Relaxed structures from a DFT study of interstitial H at the Ga core of the Lomer edge dislocation in GaAs (F-43m)

They can include metastable forms and reference structures, such as a clean host or a free molecule. Learned potentials proposed many of the starting structures, and made any amorphous part.

The defect in the dipole's cell (As280Ga280H, charge +2, net moment 0.1 μB), relaxed in r2SCAN:
561
Lattice="19.9079 -20.1493 -2.0116 19.9108 20.1493 1.9971 0 0 16.0337" pbc="T T T"
Ga 19.943 -18.002 -0.008
As 22.037 -16.561 -0.009
As 18.07 -16.507 -0.009
Ga 24.436 -12.284 -0.011
Ga 20.446 -12.249 -0.01
Ga 16.553 -12.14 -0.008
Ga 12.635 -11.975 -0.006
As 26.514 -10.885 -0.011
As 18.537 -10.751 -0.009
As 22.458 -10.813 -0.011
As 10.617 -10.67 -0.005
As 14.643 -10.675 -0.008
Ga 8.612 -6.692 -0.002
Ga 12.614 -6.691 -0.007
Ga 16.516 -6.567 -0.008
Ga 20.384 -6.479 -0.009
Ga 24.389 -6.471 -0.01
Ga 28.473 -6.379 -0.011
Ga 32.58 -6.38 -0.012
As 10.614 -5.397 -0.005
As 6.716 -5.23 -0.002
As 14.513 -5.229 -0.006
As 18.369 -5.038 -0.008
As 22.329 -5.027 -0.009
As 26.363 -4.975 -0.011
As 34.689 -4.976 -0.012
As 30.526 -4.855 -0.011
Ga 9.043 -1.356 -0.006
Ga 12.18 -1.356 -0.004
Ga 5.474 -0.825 -0.003
Ga 15.75 -0.824 -0.007
Ga 1.509 -0.746 -0.001
H 10.613 -0.712 -0.006
Ga 19.72 -0.745 -0.007
Ga 23.743 -0.699 -0.009
Ga 37.309 -0.698 -0.014
Ga 27.828 -0.62 -0.01
Ga 33.227 -0.62 -0.013
As 19.546 -19.401 1.996
Ga 18.292 -15.093 1.995
Ga 22.257 -15.139 1.996
As 20.328 -13.67 1.995
As 24.346 -13.737 1.994
As 16.478 -13.514 1.997
Ga 18.543 -9.36 1.996
Ga 22.465 -9.369 1.994
Ga 26.506 -9.395 1.994
Ga 10.615 -9.332 2
Ga 14.639 -9.334 1.997
As 8.602 -8.021 2.006
As 12.63 -8.02 2.001
As 16.587 -7.931 1.997
As 20.481 -7.9 1.995
As 24.471 -7.93 1.994
As 28.514 -7.876 1.993
Ga 10.611 -4.075 1.989
Ga 6.809 -3.878 2.005
Ga 14.415 -3.876 2.001
Ga 18.179 -3.631 1.998
Ga 22.145 -3.598 1.996
Ga 26.231 -3.521 1.994
Ga 34.823 -3.521 1.992
Ga 30.528 -3.362 1.993
As 5.1 -2.217 2.006
As 16.127 -2.215 2.002
As 20.061 -2.148 1.998
As 24.068 -2.116 1.996
As 36.983 -2.116 1.99
As 28.229 -2.022 1.994
As 32.824 -2.022 1.992
Ga 8.179 1.921 2.02
Ga 13.046 1.92 2.02
Ga 4.045 2.101 2.006
Ga 17.183 2.1 2.002
Ga 21.197 2.146 1.998
Ga 25.134 2.206 1.996
Ga 35.92 2.208 1.989
Ga 28.795 2.685 1.993
Ga 32.261 2.686 1.992
As 10.614 3.107 2
As 6.236 3.472 2.002
As 14.993 3.468 2.003
As 19.102 3.585 2.001
As 23.073 3.639 1.999
As 26.773 3.937 1.995
As 34.282 3.939 1.991
As 30.528 4.283 1.993
Ga 8.602 7.721 2.001
Ga 12.631 7.72 2.001
Ga 16.704 7.863 2.001
Ga 20.696 7.897 1.999
Ga 24.59 8.007 1.997
Ga 28.509 8.173 1.994
As 10.617 9.242 2.001
As 14.627 9.263 2
As 18.683 9.332 2
As 22.605 9.395 1.998
As 26.501 9.472 1.996
Ga 24.624 13.58 1.997
Ga 16.756 13.677 1.999
Ga 20.758 13.668 1.998
As 18.813 15.121 1.998
As 22.771 15.109 1.996
As 8.792 -2.554 2.052
As 12.433 -2.555 2.055
Ga 19.946 -18.002 4
As 22.04 -16.563 3.998
As 18.071 -16.508 3.999
Ga 24.436 -12.283 3.998
Ga 20.446 -12.249 3.999
Ga 16.552 -12.139 4.001
Ga 12.635 -11.975 4.003
As 26.514 -10.885 3.998
As 18.537 -10.751 4
As 22.458 -10.813 3.998
As 10.617 -10.67 4.005
As 14.643 -10.675 4.002
Ga 8.621 -6.678 4.008
Ga 12.605 -6.678 4.003
Ga 16.513 -6.565 4.002
Ga 20.383 -6.479 4
Ga 24.388 -6.47 3.998
Ga 28.473 -6.379 3.998
Ga 32.58 -6.38 3.997
As 10.614 -5.371 4.011
As 6.715 -5.229 4.011
As 14.513 -5.227 4.008
As 18.368 -5.038 4.002
As 22.329 -5.027 4
As 26.363 -4.975 3.998
As 34.689 -4.976 3.996
As 30.526 -4.855 3.997
Ga 9.394 -1.21 4.031
Ga 11.826 -1.21 4.032
Ga 5.532 -0.824 4.011
Ga 15.692 -0.823 4.007
Ga 1.527 -0.744 4.008
Ga 19.703 -0.743 4.002
Ga 23.738 -0.698 4
Ga 37.315 -0.698 3.994
Ga 27.827 -0.62 3.998
Ga 33.229 -0.619 3.996
As 7.731 0.531 4.01
As 13.495 0.53 4.011
As 3.665 0.697 4.007
As 17.564 0.696 4.004
As 21.594 0.747 4.002
As 25.629 0.82 4.001
As 35.425 0.822 3.993
As 29.284 1.348 3.997
As 31.771 1.349 3.996
Ga 10.615 4.639 4.009
Ga 6.403 4.915 4.008
Ga 14.827 4.913 4.008
Ga 18.882 5.008 4.005
Ga 22.85 5.053 4.003
Ga 26.681 5.308 3.999
Ga 34.375 5.31 3.995
Ga 30.528 5.581 3.997
As 8.582 6.213 4.005
As 12.649 6.213 4.005
As 16.793 6.409 4.006
As 20.813 6.475 4.005
As 24.666 6.633 4.001
As 28.518 6.841 3.999
As 32.537 6.843 3.996
Ga 10.618 10.747 4.005
Ga 14.637 10.754 4.004
Ga 18.678 10.778 4.004
Ga 22.599 10.786 4.002
Ga 26.503 10.813 4.002
As 16.672 12.218 4.004
As 20.661 12.246 4.003
As 24.555 12.215 4.002
As 12.629 12.273 4.004
Ga 22.96 16.516 4.003
Ga 18.998 16.55 4.002
As 21.079 18 4.001
As 19.547 -19.402 6.004
Ga 18.293 -15.094 6.003
Ga 22.258 -15.14 6.002
As 20.329 -13.671 6.002
As 24.347 -13.738 6.001
As 16.478 -13.515 6.005
Ga 18.541 -9.359 6.004
Ga 22.464 -9.368 6.002
Ga 26.506 -9.395 6.002
Ga 10.615 -9.328 6.008
Ga 14.636 -9.33 6.005
As 8.604 -8.015 6.012
As 12.628 -8.015 6.008
As 16.586 -7.93 6.006
As 20.48 -7.899 6.004
As 24.471 -7.93 6.002
As 28.514 -7.876 6.002
Ga 10.609 -4.03 6.011
Ga 6.83 -3.86 6.012
Ga 14.393 -3.859 6.007
Ga 18.172 -3.626 6.005
Ga 22.142 -3.597 6.004
Ga 26.229 -3.52 6.002
Ga 34.824 -3.521 6
Ga 30.528 -3.362 6.001
As 8.784 -2.516 6.01
As 12.438 -2.516 6.014
As 5.106 -2.214 6.013
As 16.12 -2.212 6.009
As 20.058 -2.146 6.006
As 24.066 -2.116 6.004
As 36.985 -2.116 5.999
As 28.228 -2.022 6.002
As 32.825 -2.022 6
Ga 8.182 1.917 6.015
Ga 13.042 1.916 6.015
Ga 4.05 2.1 6.012
Ga 17.178 2.099 6.008
Ga 21.194 2.146 6.006
Ga 25.133 2.206 6.005
Ga 35.921 2.208 5.998
Ga 28.795 2.685 6.002
Ga 32.261 2.685 6.001
As 10.614 3.107 6.01
As 6.238 3.468 6.009
As 14.991 3.464 6.01
As 19.099 3.583 6.009
As 23.072 3.638 6.007
As 26.772 3.936 6.003
As 34.283 3.938 5.999
As 30.528 4.283 6.001
Ga 8.602 7.72 6.01
Ga 12.631 7.72 6.009
Ga 16.705 7.864 6.01
Ga 20.696 7.897 6.008
Ga 24.59 8.008 6.006
Ga 28.51 8.173 6.003
As 10.617 9.242 6.009
As 14.627 9.263 6.009
As 18.684 9.333 6.009
As 22.605 9.395 6.007
As 26.501 9.472 6.006
Ga 24.627 13.581 6.006
Ga 16.756 13.678 6.008
Ga 20.759 13.669 6.007
As 18.814 15.121 6.007
As 22.772 15.108 6.007
Ga 19.946 -18.002 8.008
As 22.04 -16.564 8.006
As 18.071 -16.509 8.007
Ga 24.436 -12.284 8.005
Ga 20.445 -12.249 8.006
Ga 16.552 -12.139 8.008
Ga 12.634 -11.974 8.01
As 26.514 -10.885 8.006
As 18.537 -10.751 8.008
As 22.458 -10.813 8.006
As 10.617 -10.669 8.012
As 14.642 -10.674 8.009
Ga 8.624 -6.672 8.015
Ga 12.602 -6.672 8.01
Ga 16.508 -6.56 8.009
Ga 20.381 -6.477 8.008
Ga 24.387 -6.47 8.006
Ga 28.473 -6.379 8.006
Ga 32.58 -6.38 8.005
As 10.615 -5.363 8.013
As 6.719 -5.222 8.015
As 14.509 -5.221 8.011
As 18.366 -5.036 8.009
As 22.327 -5.027 8.008
As 26.363 -4.975 8.006
As 34.69 -4.976 8.005
As 30.526 -4.855 8.005
Ga 9.393 -1.234 8.014
Ga 11.827 -1.235 8.015
Ga 5.541 -0.819 8.015
Ga 15.683 -0.818 8.011
Ga 1.53 -0.742 8.015
Ga 19.7 -0.742 8.009
Ga 23.736 -0.698 8.008
Ga 37.316 -0.698 8.002
Ga 27.826 -0.62 8.007
Ga 33.229 -0.619 8.004
As 7.742 0.527 8.013
As 13.484 0.526 8.014
As 3.668 0.696 8.015
As 17.561 0.695 8.012
As 21.593 0.747 8.01
As 25.628 0.82 8.009
As 35.425 0.822 8.002
As 29.284 1.348 8.006
As 31.771 1.348 8.005
Ga 10.615 4.64 8.013
Ga 6.404 4.912 8.013
Ga 14.826 4.91 8.013
Ga 18.881 5.006 8.012
Ga 22.849 5.052 8.011
Ga 26.68 5.308 8.007
Ga 34.375 5.309 8.003
Ga 30.528 5.581 8.005
As 8.582 6.213 8.013
As 12.65 6.212 8.013
As 16.792 6.408 8.013
As 20.812 6.474 8.012
As 24.665 6.632 8.01
As 28.518 6.841 8.007
As 32.538 6.842 8.004
Ga 10.618 10.748 8.013
Ga 14.637 10.754 8.013
Ga 18.679 10.779 8.013
Ga 22.601 10.788 8.011
Ga 26.506 10.818 8.01
As 16.672 12.218 8.012
As 20.662 12.247 8.011
As 24.556 12.216 8.011
As 12.629 12.273 8.013
Ga 22.966 16.521 8.01
Ga 19.001 16.552 8.011
As 21.083 18.002 8.009
As 19.546 -19.401 10.012
Ga 18.293 -15.094 10.011
Ga 22.257 -15.139 10.009
As 20.328 -13.67 10.01
As 24.346 -13.737 10.009
As 16.478 -13.514 10.012
Ga 18.541 -9.359 10.012
Ga 22.464 -9.368 10.01
Ga 26.506 -9.395 10.01
Ga 10.615 -9.328 10.016
Ga 14.636 -9.33 10.012
As 8.604 -8.015 10.017
As 12.629 -8.015 10.013
As 16.586 -7.93 10.011
As 20.48 -7.9 10.011
As 24.471 -7.93 10.01
As 28.514 -7.876 10.01
Ga 10.609 -4.028 10.014
Ga 6.83 -3.86 10.018
Ga 14.393 -3.859 10.013
Ga 18.172 -3.626 10.012
Ga 22.142 -3.597 10.012
Ga 26.229 -3.52 10.01
Ga 34.824 -3.521 10.009
Ga 30.528 -3.362 10.01
As 8.784 -2.515 10.014
As 12.44 -2.516 10.018
As 5.106 -2.214 10.016
As 16.12 -2.212 10.013
As 20.058 -2.146 10.013
As 24.067 -2.116 10.012
As 36.985 -2.116 10.007
As 28.228 -2.022 10.011
As 32.825 -2.022 10.008
Ga 8.183 1.917 10.012
Ga 13.042 1.916 10.012
Ga 4.05 2.1 10.018
Ga 17.178 2.099 10.014
Ga 21.194 2.145 10.014
Ga 25.133 2.206 10.013
Ga 35.922 2.208 10.006
Ga 28.795 2.685 10.01
Ga 32.261 2.685 10.009
As 10.614 3.107 10.016
As 6.238 3.467 10.016
As 14.99 3.464 10.018
As 19.099 3.582 10.017
As 23.071 3.638 10.015
As 26.772 3.936 10.011
As 34.283 3.938 10.007
As 30.528 4.283 10.009
Ga 8.602 7.72 10.017
Ga 12.631 7.72 10.017
Ga 16.705 7.863 10.016
Ga 20.696 7.897 10.016
Ga 24.591 8.008 10.013
Ga 28.51 8.174 10.011
As 10.617 9.242 10.017
As 14.627 9.263 10.017
As 18.684 9.333 10.017
As 22.605 9.395 10.014
As 26.502 9.473 10.013
Ga 24.632 13.587 10.014
Ga 16.757 13.678 10.016
Ga 20.761 13.67 10.015
As 18.815 15.121 10.014
As 22.775 15.11 10.014
Ga 19.943 -18.002 12.016
As 22.037 -16.561 12.014
As 18.07 -16.508 12.015
Ga 24.436 -12.284 12.014
Ga 20.446 -12.249 12.015
Ga 16.553 -12.14 12.016
Ga 12.635 -11.975 12.018
As 26.514 -10.885 12.014
As 18.537 -10.751 12.016
As 22.458 -10.813 12.014
As 10.617 -10.67 12.019
As 14.643 -10.675 12.015
Ga 8.621 -6.677 12.021
Ga 12.605 -6.677 12.016
Ga 16.513 -6.566 12.016
Ga 20.383 -6.479 12.015
Ga 24.388 -6.47 12.014
Ga 28.473 -6.379 12.014
Ga 32.58 -6.38 12.013
As 10.615 -5.371 12.014
As 6.714 -5.229 12.018
As 14.514 -5.227 12.014
As 18.368 -5.038 12.015
As 22.329 -5.027 12.015
As 26.363 -4.975 12.014
As 34.689 -4.976 12.013
As 30.526 -4.855 12.014
Ga 9.395 -1.209 11.994
Ga 11.826 -1.209 11.997
Ga 5.532 -0.823 12.018
Ga 15.691 -0.821 12.014
Ga 1.526 -0.744 12.023
Ga 19.704 -0.744 12.017
Ga 23.738 -0.699 12.016
Ga 37.315 -0.698 12.011
Ga 27.827 -0.62 12.015
Ga 33.229 -0.619 12.012
As 7.731 0.531 12.016
As 13.495 0.53 12.017
As 3.664 0.697 12.022
As 17.564 0.696 12.019
As 21.594 0.747 12.018
As 25.629 0.82 12.017
As 35.425 0.822 12.01
As 29.284 1.348 12.014
As 31.771 1.349 12.013
Ga 10.615 4.639 12.017
Ga 6.403 4.915 12.018
Ga 14.827 4.913 12.019
Ga 18.882 5.008 12.019
Ga 22.85 5.053 12.018
Ga 26.681 5.308 12.015
Ga 34.375 5.31 12.011
Ga 30.529 5.581 12.013
As 8.582 6.213 12.021
As 12.649 6.212 12.021
As 16.793 6.409 12.021
As 20.813 6.475 12.02
As 24.666 6.632 12.017
As 28.518 6.841 12.015
As 32.537 6.843 12.011
Ga 10.618 10.747 12.021
Ga 14.637 10.754 12.021
Ga 18.679 10.778 12.02
Ga 22.601 10.787 12.018
Ga 26.506 10.818 12.016
As 16.672 12.218 12.02
As 20.662 12.247 12.019
As 24.555 12.216 12.016
As 12.629 12.272 12.021
Ga 22.966 16.521 12.017
Ga 19 16.552 12.018
As 21.083 18.002 12.016
As 19.535 -19.399 14.021
Ga 18.293 -15.094 14.02
Ga 22.258 -15.14 14.019
As 20.329 -13.67 14.019
As 24.347 -13.738 14.018
As 16.478 -13.514 14.021
Ga 18.543 -9.36 14.02
Ga 22.465 -9.369 14.019
Ga 26.506 -9.395 14.018
Ga 10.615 -9.332 14.024
Ga 14.639 -9.334 14.02
As 8.602 -8.021 14.023
As 12.63 -8.02 14.019
As 16.587 -7.931 14.021
As 20.481 -7.9 14.02
As 24.471 -7.93 14.019
As 28.514 -7.876 14.018
Ga 10.611 -4.074 14.035
Ga 6.809 -3.878 14.025
Ga 14.415 -3.877 14.02
Ga 18.179 -3.631 14.019
Ga 22.145 -3.599 14.02
Ga 26.231 -3.521 14.019
Ga 34.823 -3.521 14.017
Ga 30.528 -3.362 14.018
As 8.79 -2.555 13.97
As 12.434 -2.555 13.973
As 5.1 -2.217 14.022
As 16.126 -2.215 14.019
As 20.061 -2.148 14.021
As 24.068 -2.116 14.02
As 36.983 -2.116 14.015
As 28.229 -2.022 14.019
As 32.824 -2.022 14.017
Ga 8.179 1.921 14.006
Ga 13.046 1.921 14.006
Ga 4.045 2.101 14.023
Ga 17.183 2.1 14.02
Ga 21.197 2.146 14.022
Ga 25.134 2.206 14.021
Ga 35.92 2.208 14.014
Ga 28.795 2.685 14.018
Ga 32.261 2.686 14.017
As 10.614 3.107 14.026
As 6.236 3.471 14.023
As 14.993 3.468 14.025
As 19.102 3.585 14.024
As 23.073 3.639 14.023
As 26.773 3.937 14.02
As 34.282 3.939 14.016
As 30.528 4.283 14.018
Ga 8.602 7.72 14.025
Ga 12.631 7.72 14.024
Ga 16.704 7.863 14.025
Ga 20.696 7.897 14.024
Ga 24.59 8.007 14.021
Ga 28.51 8.173 14.019
As 10.617 9.242 14.025
As 14.627 9.263 14.025
As 18.683 9.332 14.025
As 22.605 9.395 14.022
As 26.501 9.472 14.019
Ga 24.627 13.581 14.021
Ga 16.756 13.678 14.024
Ga 20.759 13.669 14.023
As 18.814 15.121 14.022
As 22.772 15.108 14.02
As 7.652 0.576 16.03
As 13.574 0.576 16.03
As 3.632 0.708 16.031
As 17.597 0.707 16.028
As 21.605 0.749 16.027
As 25.633 0.821 16.026
As 35.421 0.823 16.019
As 29.285 1.349 16.023
As 31.77 1.349 16.022
Ga 10.615 4.641 16.03
Ga 6.404 4.915 16.03
Ga 14.825 4.912 16.03
Ga 18.881 5.007 16.029
Ga 22.85 5.053 16.027
Ga 26.681 5.308 16.024
Ga 34.375 5.31 16.02
Ga 30.529 5.581 16.022
As 8.582 6.214 16.03
As 12.649 6.213 16.03
As 16.792 6.408 16.03
As 20.813 6.475 16.029
As 24.666 6.633 16.026
As 28.518 6.841 16.023
As 32.538 6.843 16.02
Ga 10.618 10.748 16.03
Ga 14.637 10.754 16.029
Ga 18.678 10.778 16.029
Ga 22.599 10.786 16.027
Ga 26.503 10.814 16.024
As 16.672 12.218 16.029
As 20.661 12.246 16.027
As 24.555 12.215 16.025
As 12.629 12.273 16.029
Ga 18.998 16.55 16.026
Ga 22.959 16.516 16.024
As 21.079 18 16.024
